Calculated properties

| compound | system | method | remark | core-level O 1s binding-energy shift (relative to its element's mean in the defect-free film) [eV] |
|---|---|---|---|---|
| amorphous InGaZnO4 with a low mass density of 5.53 g cm⁻³ | O atom (neighbours Zn at 1.88 Å (which has 2 O), Zn at 1.89 Å (4 O), In at 2.14 Å (5 O); 3.3 Å from the defect) at an O vacancy (charge 0; the missing O was bonded to 2 In, 1 Ga and 1 Zn; nearest metals Zn at 1.5 Å, Ga at 1.6 Å, In at 2.3 Å, In at 2.6 Å and Zn at 3.8 Å) | HSE06 ΔSCF on r2SCAN geometries | not checked against measurements; a learned potential made the glass | -0.45 |